First-principles data

At the GGA-PBE level, a (010)-oriented surface of Ge₂N₂O (space group Cmc2₁) (5.8 Å film) shows a surface energy of 1.4 J/m².
At the r2SCAN+rVV10 level, a (100)-oriented surface of BiVO₄ (bismuth vanadium oxide) (space group P4/nbm) (5.6 Å film) shows a surface energy of 0.4 J/m².
At the r²SCAN level, a (010)-oriented surface of Ba₃Al₂Si₂ (barium aluminum silicide) (space group Immm) (10.0 Å film) (remark: doubtful: it includes the strain energy of another functional's geometry) shows a surface energy of 0.8 J/m².
At the MACE-MPA-0 (machine-learned potential) level, a (100)-oriented surface of LiInO₂ (lithium indium oxide) (space group I4₁/amd) (8.7 Å film) shows a surface energy of 0.7 J/m².
According to GGA-PBEsol, the (110) surface of NiAl4 (space group I4/m) (17.3 Å film) has a surface energy of 0.8 J/m².
According to GGA-PBEsol, a (112̄0)-oriented surface of HfOTe (space group P3m1) (8.8 Å film) has a surface energy of 0.5 J/m².
According to GGA-PBEsol, a (112̄0)-oriented surface of ScBC (space group P6₃/mmc) (7.3 Å film) has a surface energy of 2.6 J/m².
At the PET-MAD-S 1.6+D3(BJ) (machine-learned potential) level, the (001) surface of rock-salt CaS (space group Fm-3m) (8.5 Å film) shows a surface energy of 0.7 J/m².
At the MACE-MPA-0 (machine-learned potential) level, a (001)-oriented surface of ordered W₀.₄Mo₀.₆ (space group C2/m) (8.1 Å film) shows a surface energy of 3.6 J/m².
According to MACE-MPA-0 (machine-learned potential), a (010)-oriented surface of C54-TiSi₂ (4.1 Å film) has a surface energy of 2.0 J/m².
At the r²SCAN level, the (110) surface of SnHfO4 (space group I41md) (4.8 Å film) shows a surface energy of 1.5 J/m².
At the PBE+D3(BJ) level, a (112̄0)-oriented surface of Ga₂AlBAs₄ (space group P3m1) (7.7 Å film) (remark: doubtful: it includes the strain energy of another functional's geometry) shows a surface energy of 0.6 J/m².
According to PET-OMAD-S (machine-learned potential), the (110) surface of TiIn (space group P4/mmm) (6.3 Å film) has a surface energy of 1.3 J/m².
At the PW91 level, the (001) surface of NiAl (space group Pmmn) (20.4 Å film) (remark: doubtful: it includes the strain energy of another functional's geometry) shows a surface energy of 1.2 J/m².
At the GGA-PBEsol level, a (001)-oriented surface of perovskite MgGeO₃ (7.4 Å film) shows a surface energy of 1.4 J/m².
At the GGA-PBEsol level, the (110) surface of YVRu2 (space group P4/mmm) (6.5 Å film) shows a surface energy of 1.8 J/m².
At the r2SCAN+rVV10 level, the (10-10) surface of NbSiC2 (space group P63mc) (8.3 Å film) (remark: doubtful: it includes the strain energy of another functional's geometry) shows a surface energy of 1.8 J/m².
At the PBE+D3(BJ) level, a (112̄0)-oriented surface of CuInSe₂ (copper indium selenide) (space group P3m1) (6.1 Å film) (remark: doubtful: it includes the strain energy of another functional's geometry) shows a surface energy of 0.5 J/m².
According to vdW-DF-cx, a (112̄0)-oriented surface of AgCrSeTe (space group R3m) (8.6 Å film) (remark: doubtful: it includes the strain energy of another functional's geometry) has a surface energy of 0.2 J/m².
According to revPBE, a (111)-oriented surface of CaF2-type CoSi₂ (12.3 Å film) (remark: doubtful: it includes the strain energy of another functional's geometry) has a surface energy of 1.5 J/m².
At the GGA-PBE level, a (001)-oriented surface of Co-Cu compound CoCu₂ (space group I4/mmm) (22.5 Å film) shows a surface energy of 1.5 J/m².
At the PBE+D3(BJ) level, the (101) surface of LaBiOSe2 (space group P4/nmm) (7.9 Å film) shows a surface energy of 0.8 J/m².
At the GGA-PBE level, a (101̄0)-oriented surface of TaMoN₂ (tantalum molybdenum nitride) (space group P3̄m1) (7.5 Å film) shows a surface energy of 2.0 J/m².
According to GGA-PBEsol, a (112̄0)-oriented surface of Ru-Co compound RuCo (space group R3̄m) (5.2 Å film) (remark: not the ground state) has a surface energy of 3.0 J/m².